Q: What does HSE give for ordered Cd0.25Hg0.75S [#160] (-2.4% uniaxial strain parallel to [11-20])?
A: The theoretical smallest direct gap is 0.656 eV.

Task: estimate the GW (G0W0@PBEsol) result for C26H8Cl2F14N2O4 [P-1].
Answer: theoretical smallest direct gap 3.548 eV